Q: What does DFT-r2SCAN give for LiRhZnSn (space group F-43m)?
A: The L* is 70, the CIE a* is -1, the yellowness (b*) is -2 and the chroma (C*ab) is 3.

Task: estimate the r²SCAN+rVV10 result for Ba2Eu2Sb2O (space group I4/mmm).
Answer: L* 63, CIE a* -5, yellowness (b*) -3 and chroma (C*ab) 6

Task: estimate the DFT-r2SCAN result for Ir3Ni5 (space group P4/mmm).
Answer: L* 88, CIE a* 1, yellowness (b*) 1 and chroma (C*ab) 1

Task: estimate the DFT-r2SCAN result for HfTiNiRh (space group F-43m).
Answer: L* 66, CIE a* 5, yellowness (b*) -8 and chroma (C*ab) 9